Task: estimate the DFT (PBEsol) result for cubic RhCoMnHf [#216].
Answer: elastic Debye temperature 315.7 K

Q: What does MACE-MPA-0 (machine-learned potential) give for tetragonal In₈AuSc₂ [#123]?
A: The shear modulus (Hill average) is 14.42 GPa, the Young's modulus (Hill average) is 40.09 GPa, the elastic constant C11 is 83.92 GPa, the elastic constant C12 is 46.92 GPa, the elastic constant C13 is 52.35 GPa and the elastic constant C33 is 76.19 GPa.